DFT results

SnGeSi$_{4}$ (space group I$\bar{4}$m2) (-0.75% (001) biaxial strain) was studied in DFT (r2SCAN), where its energy relative to the unstrained cell equals 1.250 meV/atom and its mean in-plane stress, positive in tension equals -1.146 GPa.